Calculated properties

With r²SCAN+rVV10, we obtain for PbPtSe [P213] a formation energy of -0.46 eV/atom. Calculations on InTa2N2 [Amm2] with DFT (r2SCAN) yield a density of 11.78 g/cm³, an energy above competing phases of 53 meV/atom, a cohesive energy of 6.61 eV/atom and a states at Fermi level of 0.17 per eV per atom. With DFT (r2SCAN), we obtain for AuNi₆La₁₂ [Im3̄] a volume of 27.1 Å³/atom. Calculations on MgCa₂Li₄Si₂N₆ [C2/m] with hybrid DFT (HSE06) yield a calculated least direct gap of 4.63 eV. With DFT (r2SCAN), we obtain for Sr₂Ge₂Si [P1̄] a density of 4.19 g/cm³, an energy above competing phases of -2 meV/atom, a cohesive energy of 3.79 eV/atom and a states at Fermi level of 0.29 per eV per atom. Experiment gives BiOF (zavaritskite, P4/nmm) a density of 9 g/cm³ (synthetic). Calculations on BiOF [Pbcm] with DFT (r2SCAN) yield a density of 9.16 g/cm³, an energy above competing phases of -25 meV/atom and a cohesive energy of 3.95 eV/atom. Experiment gives CoP2 (monoclinic, P21/c) a density of 5.08 g/cm³ (300 K). Calculations on CoP₂ [Pbca] with DFT (r2SCAN) yield a density of 5.21 g/cm³, an energy above competing phases of 32 meV/atom and a cohesive energy of 4.32 eV/atom. With r²SCAN+rVV10, we obtain for InAg₂SbO₆ [Pn3̄] a density of 7.58 g/cm³, an energy above competing phases of 38 meV/atom, a cohesive energy of 4.00 eV/atom and a states at Fermi level of 0.54 per eV per atom. With DFT (r2SCAN), we obtain for Ru₄Co₃KO₁₂ [Im3̄] a magnetic moment of 0.00 μB/atom. With r²SCAN+rVV10, we obtain for WTaAuTe₅ [Pm] a magnetic moment of 0.00 μB/atom. With r²SCAN+U, we obtain for Sr2FeOsO6 [I4/m] a bulk modulus of 176 GPa. Calculations on Ta₄Os₁₄Th₁₁B₂O₂₀ [I4/mmm] with DFT (r2SCAN) yield a density of 13.81 g/cm³, an energy above competing phases of 47 meV/atom, a cohesive energy of 8.04 eV/atom and a states at Fermi level of 0.29 per eV per atom. Calculations on ZnTiN2 [R-3m] with DFT (r2SCAN) yield a volume of 9.8 Å³/atom. Calculations on AuAgCs₂ [I4₁/amd] with DFT (r2SCAN) yield a density of 4.63 g/cm³ and a cohesive energy of 1.98 eV/atom. Calculations on In₂HgGeAs₄ [I4̄2m] with DFT (r2SCAN) yield a formation energy of -0.19 eV/atom. Experimentally, AlNb2C (P63/mmc) has a density of 6.34 g/cm³ (polycrystal). With DFT (r2SCAN), we obtain for AlNb₂C MAX phase [P6₃/mmc] a density of 6.41 g/cm³, an energy above competing phases of 1 meV/atom, a cohesive energy of 6.61 eV/atom and a states at Fermi level of 0.39 per eV per atom. With DFT (r2SCAN), we obtain for 3R-AlAgO₂ a bulk modulus of 175 GPa. With r²SCAN+rVV10, we obtain for AlCd₄PTe₄ [P2₁] a magnetic moment of 0.00 μB/atom. Calculations on Be₂Co₃V [P3̄m1] with DFT (r2SCAN) yield a shear modulus of 140 GPa and a Young's modulus of 348 GPa. With r²SCAN+rVV10, we obtain for Sc₄As₂S₃ [I4/mmm] a density of 3.76 g/cm³, an energy above competing phases of 136 meV/atom, a cohesive energy of 5.39 eV/atom and a states at Fermi level of 0.04 per eV per atom. With DFT (r2SCAN), we obtain for Al₃InO₆ [Pbca] a calculated band gap of 3.68 eV. With r²SCAN+DMFT at 600 K with a fixed double counting, paramagnetic, we obtain for Tl₂Pd₅NiH₂ [P4/mmm] (double counting: fixed, bands: r2scan, kelvin: 600) a paramagnet's gap by DMFT of 0.0 eV, a mass enhancement by DMFT of 1.37, an electronic heat capacity coefficient γ by DMFT, per formula unit of 4.4 mJ/(mol K²), a paramagnet's largest lasting local moment along one axis by DMFT of 0.11 μB and a largest instantaneous local moment along one axis by DMFT of 0.97 μB. With r²SCAN+rVV10, we obtain for Sn₂HgCu₂O₄ [P3̄m1] a magnetic moment of 0.00 μB/atom. Calculations on AgBa₂C [P1] with DFT (r2SCAN) yield a volume of 33.6 Å³/atom. Calculations on CoNiMgCuSe₄ [R3m] with r²SCAN+rVV10 yield a volume of 17.6 Å³/atom. With DFT (r2SCAN), we obtain for In₇Si₂ [P2₁/m] a magnetic moment of 0.00 μB/atom. Calculations on FeMn₂O₃ [Ibam] with hybrid DFT (HSE06) yield a magnetic moment of 0.00 μB/atom. With DFT (r2SCAN), we obtain for RuLa₃ [Pnma] a bulk modulus of 38 GPa. Calculations on SrB2O3(OH)2 [P2/c] with hybrid DFT (HSE06) yield a calculated band gap of 6.91 eV. Calculations on HfTh₂O₆ [P2/c] with DFT (r2SCAN) yield a density of 9.78 g/cm³, an energy above competing phases of 42 meV/atom and a cohesive energy of 7.94 eV/atom. Calculations on BiPdNd₂ [C2/c] (no spin) with DFT (r2SCAN) (remark: 4f levels left out) yield a calculated band gap of 0.00 eV. Calculations on VSnO₃F [Pmn2₁] with r²SCAN+rVV10 yield a volume of 11.5 Å³/atom.